[r²SCAN] chalcopyrite CuTlSe2, (110) facet, 6.2 Å film: mean nearest-neighbor separation = 2.410 angstrom, film thickness (nucleus to nucleus) = 4.512 angstrom, minimum distance between any two atoms = 2.308 angstrom
[GGA-PBEsol] ZrTiN2 (P4/mmm, no. 123), (110) facet, 11.0 Å film: mean nearest-neighbor separation = 2.146 angstrom, film thickness (nucleus to nucleus) = 8.961 angstrom, minimum distance between any two atoms = 2.033 angstrom
[GGA-PBE] CaMgGe (F-43m), (110) surface, 19.2 Å film: mean nearest-neighbor separation = 2.887 angstrom, film thickness (nucleus to nucleus) = 17.18 angstrom, minimum distance between any two atoms = 2.785 angstrom
[LDA] zinc-blende ZnSe (F-43m, no. 216), (110) facet, 9.8 Å film: mean nearest-neighbor separation = 2.371 angstrom, film thickness (nucleus to nucleus) = 8.195 angstrom, minimum distance between any two atoms = 2.345 angstrom
[LDA] Pt2GeSi (Pmn21, no. 31), (100) facet, 3.6 Å film: mean nearest-neighbor separation = 2.416 angstrom, film thickness (nucleus to nucleus) = 2.939 angstrom, minimum distance between any two atoms = 2.380 angstrom
[GGA-PBE] AuCuIn8 (C222, no. 21), (010) facet, 17.9 Å film: mean nearest-neighbor separation = 2.800 angstrom, film thickness (nucleus to nucleus) = 15.05 angstrom, minimum distance between any two atoms = 2.783 angstrom
[PBE+D3(BJ)] PbSnI4 (P2/m, no. 10), two-dimensional structure, 3 layers: mean nearest-neighbor separation = 3.198 angstrom, out-of-plane distance between the outermost atoms = 17.78 angstrom, average interlayer distance d = 6.991 angstrom
[GGA-PBE] WC-type NbN, (11-20) facet, 11.8 Å film: mean nearest-neighbor separation = 2.177 angstrom, film thickness (nucleus to nucleus) = 10.16 angstrom, minimum distance between any two atoms = 2.056 angstrom